Q: What does DFT-r2SCAN give for the (130) surface of BaZn2Al2N4 (P4/m)?
A: The E_surf is 1.2 J m-2.

Task: estimate the r²SCAN+U result for Cu2Ta4O11 (11-1) (C2/c).
Answer: E_surf 1.1 J m-2

Q: What does r²SCAN+rVV10 give for Mg3In4 (8-3-52) (R-3)?
A: The E_surf is 0.6 J m-2.

Q: What does r²SCAN+rVV10 give for LaI2Cl (130) (I4/m)?
A: The E_surf is 0.2 J m-2.

Task: estimate the DFT-r2SCAN result for MnRhPdGa (112) (I-4m2).
Answer: E_surf 1.6 J m-2

Q: What does r²SCAN+rVV10 give for the (021) surface of As4S5 (P21/m)?
A: The E_surf is 0.2 J m-2.

Q: What does r²SCAN+rVV10 give for ThOS (110) (P213)?
A: The E_surf is 1.1 J m-2.

Task: estimate the DFT-PBEsol result for ScW3B4 (104) (Amm2).
Answer: E_surf 3.5 J m-2

Q: What does DFT-r2SCAN give for V5B12 (0001) (R-3m)?
A: The E_surf is 3.4 J m-2.

Task: estimate the r²SCAN+rVV10 result for the (010) surface of AlOBr (Pca21).
Answer: E_surf 0.1 J m-2

Q: What does r²SCAN+rVV10 give for Tl3NbS4 (151) (Fdd2) (remark: perhaps lowered by a distortion)?
A: The E_surf is 0.3 J m-2.

Q: What does DFT-r2SCAN give for Zr3CCl8 (111) (Fmmm) (remark: perhaps lowered by a distortion)?
A: The E_surf is 0.0 J m-2.

Task: estimate the DFT-r2SCAN result for perovskite CaMnO3 (100) (Pnma).
Answer: E_surf 1.4 J m-2

Task: estimate the r²SCAN+rVV10 result for LiPtBi (0001) (P63/mmc) (terminated at a different atomic plane).
Answer: E_surf 0.7 J m-2

Q: What does DFT-r2SCAN give for the (211) surface of Au3In7 (Im-3m)?
A: The E_surf is 0.5 J m-2.

Q: What does DFT-r2SCAN give for Ti6TaSnO (102) (Pmn21)?
A: The E_surf is 2.0 J m-2.